At the one-shot HSE06 on r2SCAN+rVV10 orbitals and geometries level, a free-standing ZrO2 slab (parent phase: tetragonal P42/nmc, orientation: (001), cation layers: 6) (Miller indices refer to a 3.6 × 3.6 × 5.2 Å cell, 1 O per 26 Å² cell on each surface replaced by 2 F each) (remark: not checked against measurements; the film left that phase as it relaxed, and what it became depends on the search; the k-mesh can miss a band edge) shows an ionisation energy (mean of both faces) of 9.06 eV, a mean of the top- and bottom-surface EAs of 3.25 eV and a computed bandgap (counting any surface states) of 5.80 eV.

At the r2SCAN+rVV10 level, a free-standing HfO2 slab (parent phase: tetragonal P42/nmc, orientation: (112), cation layers: 8) (planes indexed using lattice constants 3.6, 3.6, 5.2 Å, after adsorption of 1 H2O on each face of the 36 Å² cell) (remark: not checked against measurements; it may have no barrier to the lower form; sensitive to the arrangement of H; only metastable; the k-mesh can miss a band edge) shows an ionisation energy on the higher-vacuum-level side of 7.58 eV, an ionisation energy I measured to the lower of the slab's two vacuum levels of 7.40 eV, an electron affinity of the surface with the higher vacuum level of 2.78 eV, an electron affinity (EA) on the lower-vacuum-level side of 2.60 eV and a computed bandgap (counting any surface states) of 4.80 eV.